DFT results

crystal	case	method	remark	energy change from the stoichiometric interface (relative to O2 and H2 at 0 K, uncorrected) [eV per OH added]
polar o-phase (Pca21) Hf0.5Zr0.5O2 (111) layer between two grounded Ir (111) contacts	6 cation planes thick, ordered alloy, fcc Ir strained to fit the film, abrupt single-domain model, polarization counted from cubic fluorite, with 1/2 O added and 1/2 H added for each outermost cation at its top interface, polarized toward the top interface	RPBE on r2SCAN+rVV10 geometries	not checked against measurements; includes any change in the interface's reconstruction	-2.00